DFT results

RbMgH₂Cl (space group P4/mmm, No. 123)
functional: PBEsol+D3(BJ)-ATM
highest zone-centre vibration of the computed cell: 1044 cm⁻¹

BaSnS₃ (space group C2/m, No. 12)
functional: r2SCAN
mean distance from the Sn site to its 6 nearest neighbours: 2.571 Å

ZrGeO₄ (space group I4₁/amd, No. 141)
functional: PBEsol
elastic constant C33: 434.7 GPa
elastic constant C44: 86.18 GPa
highest zone-centre vibration of the computed cell: 880.1 cm⁻¹
Poisson's ratio (Hill average): 0.318
longitudinal speed of sound in a polycrystal: 7.696 km/s
transverse speed of sound in a polycrystal: 3.973 km/s

ZrVCSi (space group P-3m1)
functional: optB88-vdW
density of states within about 0.2 eV of the Fermi level: 0.443 states/eV per atom

Au₂CdHfSe₂Te₂ (space group Fmm2, No. 42)
functional: HSE06
volume: 30 Å³ per atom

Sc₂InBN₄ (space group Pm, No. 6)
functional: SOGGA
calculated band gap: 1.1 eV

Bi₃AsO₄F₄ (space group P1, No. 1)
functional: r2SCAN+D3(BJ)-ATM
volume: 17 Å³ per atom

RuAu3 (space group Cmmm)
functional: HSE06
density of states within about 0.2 eV of the Fermi level: 0.289 states/eV per atom
mean Fermi velocity: 6.901 10⁵ m/s
shear modulus (Hill average): 61.40 GPa
Young's modulus (Hill average): 166.0 GPa
Poisson's ratio (Hill average): 0.352
longitudinal speed of sound in a polycrystal: 3.922 km/s

BeO (space group P63/m), at 1.5 GPa
functional: LDA
calculated band gap: 6.4 eV
observed: BeO (P63mc) at ambient pressure: band gap = 10.6 eV

Rb₂NbCl₆ (space group Fm3̄m, No. 225)
functional: LDA
volume: 25 Å³ per atom

Mg₄BeSe₂Te₃ (space group Imm2, No. 44)
functional: PBEsol
elastic Debye temperature: 222.7 K

B2 PdAl (space group Pm3̄m, No. 221), under biaxial strain of +2.4% in the (001) plane, other dimensions fixed
functional: HSE06
remark: without LO-TO splitting
highest zone-center phonon: 200 cm⁻¹

InSbO2 (space group R-3m)
functional: SG4
volume: 16 Å³ per atom

WTlOIBr₃ (space group Cm, No. 8)
functional: rVV10
density of states within about 0.4 eV of the Fermi level: 0.590 states/eV per atom
shear modulus (Hill average): 19.09 GPa
Young's modulus (Hill average): 48.04 GPa
highest zone-centre vibration of the computed cell: 458.1 cm⁻¹
energy of mixing from WTlOBr4 and WTlOI4 in the C2/m structure: -0.425 meV/atom
Poisson's ratio (Hill average): 0.258

BaRuN (space group P4₂/mmc, No. 131)
functional: PBEsol
lowest optical phonon at the zone centre (negative if imaginary): 70.45 cm⁻¹

K₂Ag₂ThS₄ (space group C2/m, No. 12), [100] axis strained uniaxially by -0.8%
functional: r2SCAN
volume: 25 Å³ per atom